Computed values

Nb2RuWO8 (P-1) was studied in DFT-PBE (remark: doubtful: the cell and its end members may not have kept one structure), where its energy relative to the composition-weighted average of NbWO4 and NbRuO4 in their P21/c forms equals -57.86 meV atom⁻¹.